Computed values

## interstitial O near the interface of SiO2 on 4H-SiC(1-100), 0.0 Å into the 4H-SiC from interface 2, bonded to 2 Si at charge +1, bonded to 2 Si at charge -2
r2SCAN results
remark: one site in one model; a metastable level in HSE06; its rebonding leaves an atom further out short of a bond; the defect moves or rebonds away from this site; its depth differs with its charge; the same calculation in HSE06 missed its lab check
-1/-2 trap level above the valence band edge of 4H-SiC: 1.53 eV